## BaCuZn2F8 (P-1)
r2SCAN+U results
Cu atomic magnetic moment μ(Cu): 0.81 μB

## ZrMnSi (P-62m)
r2SCAN meta-GGA results
average partial charge on zirconium by Bader partitioning: 1.43 e
average partial charge on manganese by Bader partitioning: 0.11 e
average partial charge on silicon by Bader partitioning: -1.54 e

## TaV2W2 (R-3m)
r2SCAN meta-GGA results
average partial charge on tantalum by Bader partitioning: 0.39 e
average partial charge on vanadium by Bader partitioning: 0.70 e
average partial charge on tungsten by Bader partitioning: -0.89 e

## HgAl2GeI8 (C2/m)
r2SCAN+rVV10 results
formation enthalpy: -0.5 eV per atom

## CaRh2Bi2 (P21/m)
r2SCAN meta-GGA results
mean atoms-in-molecules (AIM) basin volume for Ca: 15.4 Å3
mean atoms-in-molecules (AIM) basin volume for Rh: 23.6 Å3
mean atoms-in-molecules (AIM) basin volume for Bi: 27.4 Å3

## Hf3Rh2Pd (P4/mmm)
r2SCAN meta-GGA results
electronic density of states at the Fermi level N(EF): 0.78 per eV per atom

## Cu2WO5 (C2/m)
r2SCAN meta-GGA results
rigidity modulus: 20.2 GPa
tensile modulus: 54.8 GPa
ν: 0.36
calculated density: 6.04 g/cm3
bulk modulus: 51.1 GPa
universal elastic anisotropy index: 13

## ScTa2Ir9 (P4/mmm), 193Ir Mössbauer spectrum
r2SCAN meta-GGA results
site-averaged isomer shift δIS (rel. to Ir metal): 0.56 mm/s

## TlCoGaO4 (Imma)
r2SCAN+U results
conduction-band effective mass along c: 0.20 mₑ
electron effective mass me* along the a direction: 0.20 mₑ
me*[010]: 0.23 mₑ

## La4Ir2Zn (Cm)
r2SCAN meta-GGA results
per-atom electron population of the occupied La(5d) states: 2.2
La 5d-band center vs. EF (occupied states): -2.06 eV
per-atom electron population of the occupied La(4f) states: 0.2
La 4f-band center vs. EF (occupied states): -1.99 eV
per-atom electron population of the occupied Ir(5d) states: 8.0
Ir 5d-band center vs. EF (occupied states): -2.60 eV

## Cs4BiSbCl12 (I41/amd)
r2SCAN+rVV10 results
calculated Eg: 0.8 eV

## Gd6MoO12 (R-3)
r2SCAN meta-GGA results
stiffness matrix element C11: 236 GPa
stiffness matrix element C12: 119 GPa
stiffness matrix element C13: 94.8 GPa
stiffness matrix element C33: 251 GPa
stiffness matrix element C44: 70.5 GPa
stiffness matrix element C14: -4.4 GPa